With hybrid DFT (HSE06), we obtain for a Hf atom (bonded to 6 O at 2.06 to 2.30 Å and 1 Hf at 3.82 Å; 2.0 Å from the defect's centre; 2.2 Å into the amorphous HfO2 from the SiO2/HfO2 interface nearest the channel's upper face) at an O vacancy (charge 0; 1.1 Å into the amorphous HfO2 from the SiO2/HfO2 interface nearest the channel's upper face) in a stack of HfO$_{2}$/SiO$_{2}$ gate stack on Si(001) (remark: one small model of the interface) a q$_{IAO}$(Hf) in the ground state of 1.27 e.